Calculated properties

[r²SCAN + transition-state theory with a kT/h prefactor] missing oxygen atom near the interface of o-Hf₀.₅Zr₀.₅O₂(100) on a-SiO₂, 0.6 Å into the amorphous SiO2 from interface 1, total charge +1, reaction: H in the O vacancy → the vacancy + H on a nearby anion (remark: one path at one site in one model; not checked against measurements): log10 of the zero-point-corrected forward rate per second (at 125 °C) = -17.4, log10 of the zero-point-corrected forward rate per second (at 400 °C) = -4.8, log10 of the zero-point-corrected reverse rate per second (at 125 °C) = 8.6, log10 of the zero-point-corrected reverse rate per second (at 400 °C) = 10.6
[HISS + transition-state theory with a kT/h prefactor] near-interfacial V_O in an amorphous HfO₂/SiO₂ bilayer, both layers amorphous, 2.0 Å into the amorphous HfO2 from interface 1, total charge 0, reaction: among the atoms of the O vacancy + H2, a step that breaks Hf-H, Hf-O, Hf-H, Hf-O, Hf-O and Hf-H and forms Hf-O, Hf-H, Hf-O, Hf-O, Hf-O, Hf-O, Hf-H, Hf-H and O-Si (remark: one path at one site in one model; a more direct path may be much lower; may include a change elsewhere in the stack; the start differs between HSE06 and r2SCAN; not checked against measurements): log10 of the zero-point-corrected forward rate per second (at 125 °C) = 9.5, log10 of the zero-point-corrected forward rate per second (at 400 °C) = 11.1